{"compound": "CoNiAs(110) slab", "space_group": "F-43m", "system": "slab thickness = 3.8 Å", "method": "hybrid DFT (HSE06)", "remark": "doubtful: it includes the strain energy of another functional's geometry", "surface energy per unit area [J/m²]": 1.41}
{"compound": "BaPtZn", "space_group": "P6_3/mmc", "method": "hybrid DFT (HSE06)", "ΔEf [eV per atom]": -0.72}
{"compound": "SrPtPoO6", "space_group": "P312", "method": "DFT (PBEsol)", "remark": "doubtful", "static k value": 11.8}
{"compound": "Hf3Te2", "space_group": "I4/mmm", "system": "S substitutional on Te, doped with 25% sulfur", "method": "DFT (r2SCAN)", "DOS near EF (about ±0.4 eV) [states/eV per atom]": 0.420}
{"compound": "HfNAt", "space_group": "Pmmn", "system": "2D form, number of layers: 1", "method": "r²SCAN+rVV10", "electron affinity χ [eV]": 3.72}
{"compound": "RbAlSbH", "space_group": "R3m", "system": "(11-20) surface, 13.1 Å film", "method": "DFT (LDA)", "remark": "doubtful: it includes the strain energy of another functional's geometry", "surface energy per unit area [J/m²]": 0.43}
{"compound": "Ca2Pt3NiSi4", "space_group": "P-4m2", "system": "neutral Si vacancy (site 2 of 3), 30-atom cell, chemical potentials of the pure elements", "method": "DFT (r2SCAN)", "energy of formation [eV]": 1.26}
{"compound": "Pd3Cu7", "space_group": "C2/m", "method": "MACE-MPA-0 (machine-learned potential)", "GH [GPa]": 53.46, "polycrystalline Young's modulus (Hill) [GPa]": 142.5, "polycrystalline Poisson's ratio ν (Hill average)": 0.333, "vL (polycrystal) [km s⁻¹]": 4.691, "speed of sound (shear waves, polycrystal) [km s⁻¹]": 2.350, "Debye characteristic temperature from elastic data [K]": 332.8}
{"compound": "NiAl2O4", "space_group": "I4_1/amd", "system": "Co substitutional on Ni, 1 of 4 replaced", "method": "PBEsol+DMFT", "maximum dynamically screened moment of a d shell in the paramagnetic state [μ_B]": 2.851, "largest equal-time local magnetic moment of any d shell [μ_B]": 2.876}
{"compound": "ScFe2Pt9", "space_group": "P4/mmm", "method": "hybrid DFT (HSE06)", "remark": "not the ground state", "bulk modulus K [GPa]": 238}
{"compound": "Ni3CuAl2", "space_group": "Cmmm", "system": "(100) surface, 6.9 Å film", "method": "DFT (r2SCAN)", "average nearest-neighbour interatomic distance [Å]": 2.435, "z_max − z_min of the slab's atomic positions [Å]": 5.233, "minimum nearest-neighbour distance [Å]": 2.390}
{"compound": "fergusonite YTaO4", "space_group": "C2/c", "system": "Ru substitutional on Ta, 1 of 4 replaced", "method": "optPBE-vdW", "remark": "doubtful: it includes the strain energy of another functional's geometry", "substitutional energy [eV]": 7.93}
{"compound": "Ba2SrIn2P4", "space_group": "C2/m", "method": "MACE-MPA-0+D3(BJ) (machine-learned potential)", "ΔEf [eV per atom]": -0.81}
{"compound": "ordered In0.5Al0.5S(110) slab", "space_group": "C2/m", "system": "slab thickness = 10.1 Å", "method": "DFT (PBEsol)", "average nearest-neighbour interatomic distance [Å]": 2.329, "z_max − z_min of the slab's atomic positions [Å]": 9.049, "minimum nearest-neighbour distance [Å]": 2.142}
{"compound": "AlN(110) slab", "space_group": "P4_2/mnm", "system": "slab thickness = 13.1 Å", "method": "DFT (r2SCAN)", "surface energy per unit area [J/m²]": 2.59}
{"compound": "Ta2NbVO10", "space_group": "Amm2", "system": "neutral native vanadium interstitial, 28-atom cell, chemical potentials of the pure elements", "method": "DFT (PBEsol)", "energy of formation [eV]": -0.41}